Simulation summary

InGaTiF6 (C2) | r2SCAN+U+rVV10 (remark: has imaginary modes) | phonon ω_min (imaginary modes negative) -37 cm-1 | maximum phonon wavenumber 682 cm-1 | highest zone-center longitudinal optical phonon frequency 682 cm-1
magnesium molybdate (I41/amd) | r²SCAN (remark: has imaginary modes) | phonon ω_min (imaginary modes negative) -68 cm-1 | maximum phonon wavenumber 973 cm-1 | highest zone-center longitudinal optical phonon frequency 973 cm-1
FeSb(PO4)2 (P21/m) | r2SCAN+U+rVV10 (remark: has imaginary modes) | phonon ω_min (imaginary modes negative) -25 cm-1 | maximum phonon wavenumber 1205 cm-1 | highest zone-center longitudinal optical phonon frequency 1204 cm-1
SrAg2NiF6 (P21/c) | r2SCAN+U (remark: has imaginary modes) | phonon ω_min (imaginary modes negative) -16 cm-1 | maximum phonon wavenumber 459 cm-1 | highest zone-center longitudinal optical phonon frequency 458 cm-1
Mg2RuH6 (Fm-3m) | r²SCAN (remark: has imaginary modes) | phonon ω_min (imaginary modes negative) -212 cm-1 | maximum phonon wavenumber 2053 cm-1
Pb3SnTe4 (Pm-3m) | r2SCAN+rVV10 (remark: has imaginary modes) | phonon ω_min (imaginary modes negative) -43 cm-1
CaGeF6 (Fm-3m) | r²SCAN (remark: has imaginary modes) | phonon ω_min (imaginary modes negative) -36 cm-1 | maximum phonon wavenumber 692 cm-1 | highest zone-center longitudinal optical phonon frequency 692 cm-1
ScNiSn (P-62m) | r²SCAN (remark: has imaginary modes) | phonon ω_min (imaginary modes negative) -57 cm-1 | maximum phonon wavenumber 270 cm-1
potassium hyperoxide (C2/c) | r²SCAN (remark: has imaginary modes) | phonon ω_min (imaginary modes negative) -58 cm-1 | maximum phonon wavenumber 1202 cm-1
Ba3SrNb2O9 (P-3m1) | r²SCAN (remark: has imaginary modes) | phonon ω_min (imaginary modes negative) -103 cm-1 | maximum phonon wavenumber 835 cm-1
YPdTeO6 (P-31c) | r²SCAN (remark: has imaginary modes) | phonon ω_min (imaginary modes negative) -212 cm-1 | maximum phonon wavenumber 729 cm-1 | highest zone-center longitudinal optical phonon frequency 716 cm-1
Y2NiMnO6 (C2/m) | r2SCAN+U (remark: has imaginary modes) | phonon ω_min (imaginary modes negative) -140 cm-1 | maximum phonon wavenumber 718 cm-1 | highest zone-center longitudinal optical phonon frequency 717 cm-1
calcium titanium trioxide (Cmcm) | r²SCAN (remark: has imaginary modes) | phonon ω_min (imaginary modes negative) -118 cm-1 | maximum phonon wavenumber 834 cm-1
SrMnF6 (R-3m) | r2SCAN+U (remark: has imaginary modes) | phonon ω_min (imaginary modes negative) -45 cm-1 | maximum phonon wavenumber 711 cm-1 | highest zone-center longitudinal optical phonon frequency 698 cm-1
In5Cl9 (R-3c) | r2SCAN+rVV10 (remark: has imaginary modes) | phonon ω_min (imaginary modes negative) -30 cm-1 | maximum phonon wavenumber 319 cm-1 | highest zone-center longitudinal optical phonon frequency 315 cm-1
BaAsS2 (P21/c) | r2SCAN+rVV10 (remark: has imaginary modes) | phonon ω_min (imaginary modes negative) -28 cm-1 | maximum phonon wavenumber 383 cm-1 | highest zone-center longitudinal optical phonon frequency 383 cm-1